Computed values

| Formula | Symmetry | System | Theory | Remark | Result |
|---|---|---|---|---|---|
| AlGa3N3P | Cm | - | r²SCAN+D3(BJ)-ATM | - | enthalpy of formation -0.60 eV atom⁻¹ |
| TaRu5Si4 | P4/mmm | at 8 GPa | WC | - | mean density of states in a window of roughly ±0.2 eV centred on E_F 0.354 states/eV per atom |
| MgMn2Se2Te | Imm2 | - | TM | not the ground state | hole effective mass (harmonic mean over directions) 0.311 m₀; maximum spin magnetic moment on a single atom 4.394 μB |
| InAlAsP | P2221 | - | HSE06 | - | computed band gap 1.82 eV |